Calculated properties

With optB86b-vdW, we obtain for Y3RuSn3Ge2 [P-62m] (remark: doubtful: it includes the strain energy of another functional's geometry) a formation enthalpy of -0.7 eV per atom.
Calculations on W2Ti2STe7 [P3m1] with rev-vdW-DF2 yield a formation enthalpy of -0.4 eV per atom.
Calculations on SnWS4 [R3m] with M06-HF yield a calculated minimum direct band gap of 4.444 eV.
Calculations on C10H6Te2 [P-1] (-3.6% biaxial strain in (001), no Poisson relaxation) with HSE06+D3 yield a calculated band gap E_g of 2.6 eV.
Calculations on Hf2PdNi3Al2 [P3m1] (-1.5% uniaxial strain along [11-20]) with BEEF-vdW yield a calculated band gap E_g of 0.0 eV.
Calculations on InGaAs2 [P3m1] with BEEF-vdW yield a cell volume per atom of 27 A^3/atom.
Calculations on Sr3NbFe2O9 [P-3m1] with PBEsol yield a formation enthalpy of -2.5 eV per atom.
With r2SCAN, we obtain for Cd3Hg5S4Se4 [P3m1] a formation enthalpy of -0.4 eV per atom.